DFT results

Formula	Case	Functional	Remark	Electron affinity [eV]
SnS2	sheet	DFT-r2SCAN	-	5.17
WSSe	sheet, 2L, parallel, top-layer S over bottom-layer Se	DFT-HSE06	doubtful	3.12
PtSe2	sheet, bilayer, 180° twist, Se on top of Se	PBE+D3(BJ)	-	4.50
ordered In0.5Ga0.5Te	sheet, 180°-twisted bilayer with Te in the hollow position	r²SCAN+D3(BJ)	doubtful	3.88
WSTe	sheet, 180°-twisted bilayer with S in the hollow position	r²SCAN+rVV10	doubtful	3.07
InGaSeTe	sheet, 180°-twisted bilayer with Te in the hollow position	DFT (LDA)	doubtful	4.74
GeSb2S4	sheet	DFT (LDA)	doubtful	5.15
HgGeSe2	sheet	HSE06@PBE	doubtful	5.30
InS	sheet, two layers, turned 180°, S over a hollow	HSE06@PBE	-	4.47
Bi2Se2Te	sheet, bilayer, 180° twist, Se on top of Se	PBE+D3(BJ)	-	4.72
ordered In0.5Ga0.5O	sheet	HSE03	doubtful	6.36
MoS2	sheet	DFT (LDA)	-	4.36
MnBi2Te4	sheet, two layers, parallel, Te over Bi	DFT (LDA)	-	4.50
ordered In0.5Ga0.5S	sheet, bilayer, 180° twist, S on top of S	HSE06@PBE	doubtful	4.56
SnSSe	sheet, two layers, parallel, Se over Sn	DFT (LDA)	doubtful	5.87
BiSbSe3	sheet, two layers, turned 180°, Se over a deeper Se	MS2	doubtful	4.92